Computed values

1. InGa₄NAs₄ (112̄0) (space group R3m), 3.9 Å thick layer: r2SCAN+D3(BJ) ionization energy 5.55 eV
2. SrCu2SiS4 (space group I-42m), (100) surface, 15.3 Å film: SG4 ionization energy 4.66 eV